## an As vacancy with added H near the interface of Al2O3 on cation-terminated In0.5Ga0.5As(001), 4.9 Å into the In0.5Ga0.5As from interface 1, the upper cation-terminated (001) face of In0.5Ga0.5As against Al2O3
HISS results
remark: one site in one model; shallow levels aren't counted
thermodynamically stable charge state for EF at the In₀.₅Ga₀.₅As valence band maximum: 2 e
stable charge q at the In₀.₅Ga₀.₅As conduction-band edge Fermi level position: 0.00 e